Calculated properties

* single Pb atom on freestanding 1T-PtS2 monolayer with one S vacancy in the top S layer, deposited from above, final relaxed position: r2SCAN+rVV10 Bader charge on the Pb atom 0.84 e, Hirshfeld magnetic moment of Pb 0.15 μ_B, net spin magnetization 2 μ_B, minimum Pb–Pt separation 2.85 Å
* Pb single atom + 2 V_Se2 (adjacent columns) in free-standing 1H-MoSe2 monolayer, at its adsorption site: r2SCAN+rVV10 Bader charge on the Pb atom 0.52 e, Hirshfeld magnetic moment of Pb 0.00 μ_B, net spin magnetization 0.0 μ_B, minimum Pb–Mo separation 2.91 Å
* Pb adatom on a free-standing 1H-MoTe2 monolayer containing a single top-layer Te vacancy, landing site for approach from below: r2SCAN+rVV10 Bader charge on the Pb atom 0.46 e, Hirshfeld magnetic moment of Pb 0.71 μ_B, net spin magnetization 0.0 μ_B, minimum Pb–Te separation 2.99 Å